When an interstitial Br atom in WN in Pm-3m (most stable site, Br takes a site of N and pushes that atom out, Br next to 3 W and 7 N, host N/W displaced off the lattice sites, Br taken from Br2 gas) is calculated with r2SCAN meta-GGA (remark: not checked against measurements; the lowest interstitial has a host atom off its site, which may take a high barrier to reach; in the undisturbed crystal it would dissolve less, bind to vacancies much more strongly and perhaps move faster; the small cell strains the interstitial, raising its energy), the solution energy (without zero-point energy) is 5.29 eV and the solution energy (with zero-point energy) is 5.32 eV. When an Au-for-Al substitution in Mo₃Al in Pm-3n (rich limits from the elemental reference phases or the onset of spontaneous vacancy formation, neglecting secondary compound phases) is calculated with r2SCAN meta-GGA (remark: not checked against measurements), the solution energy (Mo-rich, Au from bulk Au) is 0.72 eV and the solution energy (Al-rich, Au from bulk Au) is 1.74 eV. We ran r2SCAN+rVV10 on one H2O molecule in borosilicate glass with four B to 15 Si (modelled as Si30B8O72) (at one cell's lowest site, centred 2.06 Å from the nearest atom of the undisturbed glass, closest contact O to B 1.70 Å) (remark: not checked against measurements; the glass is a bond-switching model) and found that its solution energy (from the free gas, negative if bound) is -0.59 eV and its zero-point correction to the solution energy is 0.15 eV. When an excess W atom in non-crystalline Zr₂Al₂O₇ (charge +5, Fermi level at the gap centre, ⟨lowest-energy site⟩ averaged over the simulation cells) is calculated with PBEsol on r2SCAN geometries (remark: not checked against measurements; a learned potential made the glass), the solution energy (against bulk W) is 1.75 eV and the solution energy (against a free W atom) is -7.39 eV. We ran r2SCAN meta-GGA on an interstitial Os atom in TaSi₂ in P6₂22 (remark: not checked against measurements) and found that its solution energy (against bulk Os) is 3.43 eV. We ran r2SCAN+rVV10 on rescaled r2SCAN geometries on F trapped at a vacancy of N in Ta4N5 in I4/m (the lowest of the inequivalent N sites, F next to 4 Ta and 12 N, including the vacancy's formation, F taken from F2 gas, removed N referred to the pure element) (remark: not checked against measurements) and found that its solution energy (without zero-point energy) is -0.16 eV and its solution energy (with zero-point energy from r2SCAN) is -0.15 eV. We ran PBEsol on rescaled r2SCAN geometries on P bound to the N vacancy in ZrN in Fm-3m (P neighboring 6 Zr, incl. N vacancy formation, μ_P from PH₃ with H₂ as product, μ_N from pure N) (remark: not checked against measurements) and found that its solution energy (without zero-point energy) is 3.38 eV and its solution energy (with zero-point energy from r2SCAN) is 3.23 eV. We ran HSE06 on r2SCAN geometries on borosilicate glass with four B for every 15 Si, containing one interstitial Ni atom (charge 0 e, most stable site in each amorphous cell, cell-averaged) (remark: not checked against measurements; the glass is a bond-switching model) and found that its solution energy (against a free Ni atom) is -0.50 eV.